Zr3Rh2Pt (P4/mmm, #123) by WC -> volume per atom 17.7 Å^3/atom
ordered PbTe0.5Se0.5 (P4/mmm, #123) by r2SCAN -> density of states within about 0.2 eV of the Fermi energy 0.624 states/eV per atom
Mn6BGe2 (P-62m, #189), +0.5% uniaxial strain along [11-20] by PBEsol -> density of states within about 0.2 eV of the Fermi energy 0.734 states/eV per atom, degree of spin polarisation around EF 64.09 %, maximum site-projected spin moment 2.371 Bohr magnetons, E(ε) − E(0) 0.137 meV atom⁻¹, uniaxial stress σ (positive in tension) 1.089 GPa
Ta6Al7 (R-3m, #166) by EAM (force field) (remark: without LO-TO splitting) -> highest optical phonon frequency at Γ 415 cm-1
nickel monosilicide (Pmmn, #59) by WC -> density of states within about 0.2 eV of the Fermi energy 0.279 states/eV per atom, average Fermi velocity 5.868 10⁵ m/s
InFeGaF6 (C2, #5) by HISS -> volume per atom 16.7 Å^3/atom
Sc4SiGe3 (Cm), Cm order by r2SCAN -> volume per atom 18.8 Å^3/atom
ordered Cd0.2Zn0.8S0.4Te0.6 (Cm, #8) by r2SCAN -> CBM effective mass 0.14 m_e
Zr5Rh4Co (P4/mmm, #123) by PBEsol -> volume per atom 16.9 Å^3/atom
ordered GeS1.5Te0.5, ultrathin sheet, -1.6% biaxial strain in its plane by WC -> density of states within about 0.2 eV of the Fermi energy 0.255 states/eV per atom
C10H8N2O2Se (P-1) by DD-RSH-CAM -> calculated bandgap energy 4.35 eV
FeIn4 (Im-3m) by TPSS (remark: doubtful) -> density of states within about 0.2 eV of the Fermi energy 0.353 states/eV per atom
BaGa2B2O7 (Cmcm, #63) by mBJ -> calculated direct gap Eg,dir 6.516 eV
Ba2Fe2O5 (P4/mmm) by PBEsol (remark: not the ground state) -> total magnetic moment per atom 0.78 μB per atom
KCuMnCl6 (P312, #149) by r²SCAN+rVV10 -> maximum site-projected spin moment 3.885 Bohr magnetons
AgCNTe (Pnnm, #58) by DD-r²SCANH -> onset energy of strong light absorption (abs. coeff. 10/μm) 3.656 eV, reflectance (589 nm) 12.55 %, refractive index at a wavelength of 589 nm 2.098, extinction coefficient k at 589 nm 0.000, refractive index at a wavelength of 193 nm 1.998, extinction coefficient k at 193 nm 1.391
Mn7Cr (I4/mmm, #139) by r2SCAN (remark: doubtful) -> elastic stiffness constant C13 70.74 GPa, elastic stiffness constant C33 224.8 GPa, elastic stiffness constant C44 116.8 GPa, maximum site-projected spin moment 3.595 Bohr magnetons, VRH Poisson's ratio 0.181, aggregate compressional wave velocity VP 6.003 km/s
MnFePt3Ni3 (C2/m, #12) by HSE06 -> total magnetic moment per atom 1.45 μB per atom
BaFeSeO6 (P312, #149) by mBEEF -> volume per atom 13.6 Å^3/atom
CsCaSbCl6 (P312, #149), +1% biaxial strain in the (0001) plane by r2SCAN -> onset energy of strong light absorption (abs. coeff. 10/μm) 3.913 eV, reflectance (589 nm) 9.163 %, refractive index at a wavelength of 589 nm 1.868, extinction coefficient k at 589 nm 0.000, refractive index at a wavelength of 193 nm 1.644, extinction coefficient k at 193 nm 1.997
RbCuScF6 (P312, #149), on the lattice of RbCuAlF6 by HSE06 -> total magnetic moment per atom 0.11 μB per atom
V5Ir (Cmmm, #65), at 2 GPa by r2SCAN -> length of lattice vector a 4.289 angstrom, unit-cell parameter b 12.50 angstrom, c-axis lattice parameter 2.950 angstrom, D_calc 9.387 g/cm^3, average nearest-neighbor distance ⟨dNN⟩ 2.536 angstrom, shortest Ir–neighbor distance in the first coordination shell 2.594 angstrom
ordered Sn0.75Ge0.25O2 (Immm, #71), -2.4% biaxial strain in the (001) plane, other dimensions held by PBEsol -> onset energy of strong light absorption (abs. coeff. 10/μm) 3.838 eV, reflectance (589 nm) 14.04 %, refractive index at a wavelength of 589 nm 2.198, extinction coefficient k at 589 nm 0.016, refractive index at a wavelength of 193 nm 2.364, extinction coefficient k at 193 nm 0.633
TiMo (Fd-3m, #227) by HSE06 -> density of states within about 0.2 eV of the Fermi energy 1.176 states/eV per atom, modulus of rigidity (Hill average) 42.09 GPa, modulus of elasticity (Hill average) 117.7 GPa, elastic stiffness constant C11 258.2 GPa, elastic stiffness constant C12 160.2 GPa, elastic stiffness constant C44 38.03 GPa